First-principles data

Compound	System	Theory	Result
H in-diffusion saddle point for the Al termination of Al3Ti(110)	1.4 H atoms/nm², between its most stable site up to 2.15 Å deep and that 2.15 to 5 Å deep	rev-vdW-DF2	height of H relative to the top atomic plane of the clean surface -2.40 Å; H–Ti nearest-neighbour distance 1.80 Å; H–Al nearest-neighbour distance 1.83 Å; Bader charge on H -0.93 e
one hydrogen atom replacing aluminum in the outermost plane of the aluminum-terminated (110) face of gamma-TiAl	indices of the four-atom cell, H sits at the side of the vacancy, whose formation is included	rev-vdW-DF2	height of H relative to the top atomic plane of the clean surface -0.04 Å; H off-centering distance 2.30 Å; H–Al nearest-neighbour distance 1.84 Å; H–Ti nearest-neighbour distance 1.93 Å; Bader charge on H -0.77 e; largest host-lattice atomic displacement u_max 0.09 Å